Task: estimate the DFT (r2SCAN) result for Sc2Pd5Si3 [Cmc21].
Answer: average Bader charge of Sc 1.64 e, average Bader charge of Pd -0.83 e and average Bader charge of Si 0.28 e

Task: estimate the r²SCAN+rVV10 result for the rubidium silver barium iodide RbAgBaI₄ [P2₁/m].
Answer: average Bader charge of Rb 0.84 e, average Bader charge of Ag 0.26 e, average Bader charge of Ba 1.52 e and average Bader charge of I -0.66 e

Q: What does DFT (r2SCAN) give for Ga₄BaSb₂O₁₂ [I4/m]?
A: The average Bader charge of Ba is 1.70 e, the average Bader charge of Ga is 2.02 e, the average Bader charge of Sb is 3.07 e and the average Bader charge of O is -1.32 e.

Q: What does r²SCAN+rVV10 give for C18H15ClN2 [P-1]?
A: The average Bader charge of C is 0.11 e, the average Bader charge of H is 0.05 e, the average Bader charge of N is -1.28 e and the average Bader charge of Cl is -0.25 e.

Task: estimate the DFT (r2SCAN) result for the barium calcium silver fluoride BaCaAgF₇ [P2₁/c].
Answer: average Bader charge of Ag 1.56 e, average Bader charge of Ba 1.76 e, average Bader charge of Ca 1.69 e and average Bader charge of F -0.72 e

Q: What does DFT (r2SCAN) give for intermetallic Ti₆Co₅Ir [Immm]?
A: The average Bader charge of Ti is 1.36 e, the average Bader charge of Co is -1.19 e and the average Bader charge of Ir is -2.24 e.

Task: estimate the r²SCAN+rVV10 result for La2InBi4 [P-4m2].
Answer: average Bader charge of La 1.45 e, average Bader charge of In 0.10 e and average Bader charge of Bi -0.75 e

Q: What does r²SCAN+rVV10 give for Nb₃TeBr₃Cl₄ [P3m1]?
A: The average Bader charge of Nb is 1.50 e, the average Bader charge of Te is -0.38 e, the average Bader charge of Br is -0.56 e and the average Bader charge of Cl is -0.61 e.